[r2SCAN with a full core hole] amorphous InGaZnO4 cooled from the melt at 3 K/ps, O atom (neighbours Zn at 1.98 Å (which has 4 O), In at 2.13 Å (6 O), Ga at 2.18 Å (5 O), In at 2.20 Å (6 O)), quenched structure 1, no defects, broadening of 1 eV, energy axis shifted so the ZnO peak matches experiment (remark: not checked against measurements; a learned potential made the glass): maximum cross-section σ_max of the 1st of 2 O K-edge absorption peaks = 1.15 Mb, maximum cross-section σ_max of O K-edge absorption peak 2 of 2 = 0.89 Mb